| crystal | symmetry | case | theory | remark | formation energy [eV/atom] | measured |
|---|---|---|---|---|---|---|
| MoCr2Si6 | C222 | - | r2SCAN | doubtful: it includes the strain energy of another functional's geometry | -0.3 | - |
| wurtzite ZnS | P63mc | started as wurtzite | PBEsol | - | -0.8 | ZnS (zinc blende, F-43m): formation enthalpy -49.2 kcal/mol (298 K) |
| Ba3TaSn2O9 | P4/mmm | - | MACE-MPA-0 (machine-learned potential) | - | -2.6 | - |
| MoReS2Se2 | Pm | - | TPSS | doubtful: it includes the strain energy of another functional's geometry | -0.5 | - |